With PBEsol ΔSCF on r2SCAN+rVV10 geometries, we obtain for a Nb atom (in Cl4Nb; bonded to 4 Cl, and to 3 Rh of the surface) of reacted NbCl5 (split into Cl4Nb (on Rh) and Cl (on Rh)) on clean (111) surface of rhodium (surface coverage 1.01 nm⁻²) (remark: not checked against measurements; other products may be lower; less sure for a transition metal in a compound) a core-level Nb 3d5/2 binding-energy shift (relative to Nb bonded to 5 Cl in gaseous NbCl5, after adding the adsorbate-free surface's work function) of -4.40 eV.
With r2SCAN ΔSCF on r2SCAN+rVV10 geometries, we obtain for a Nb atom (bonded to 5 Cl, and to O of the surface) of intact adsorbed NbCl5 on α-cristobalite SiO₂(101) surface with 4.9 single silanol groups per nm² (surface coverage 0.61 nm⁻²) (remark: not checked against measurements; less sure for a transition metal in a compound) a core-level Nb 3d5/2 binding-energy shift (relative to Nb bonded to 5 Cl in gaseous NbCl5) of -0.78 eV, an initial-state part of the Nb 3d5/2 shift (relative to Nb bonded to 5 Cl in gaseous NbCl5) of -0.02 eV and a final-state (screening) part of the Nb 3d5/2 shift (relative to Nb bonded to 5 Cl in gaseous NbCl5) of -0.76 eV.